Calculated properties

Crystal	Case	Method	Remark	Intensity-weighted band centre (harmonic) [cm^-1]
β-Si3N4(0001) with 6.0 NH2 and 6.0 NH per nm²	band of the rock of NH2 bonded to Si (the lower in wavenumber of 2 such; 2 modes per cell) at the reacting site after the step N-H* + SiMe3(NMe2) → N-SiMe2(NMe2)* + CH4, 1.5 nm² cell	rev-vdW-DF2	such values missed their lab check in r2SCAN+rVV10; the product may have lower forms; less sure, as it couples to atoms that were held	851
a-SiO2 terminated by OH at an areal density of 4.1 nm⁻²	band of the antisymmetric C-H stretch of CH3 bonded to N (the 3rd highest in wavenumber of 3 such; 2 modes per cell) at the reacting site after the step O-H* + O-Hf(C5H5)(NMe2)2* → (O)2Hf(C5H5)(NMe2)* + HNMe2 (earlier: HfCp(NMe2)3 binds at O-H and loses NMe2 as HNMe2), cell covering 1.5 square nanometres	rev-vdW-DF2	such values missed their lab check in r2SCAN+rVV10; one small patch, and a learned potential made the glass; the product may have lower forms	2929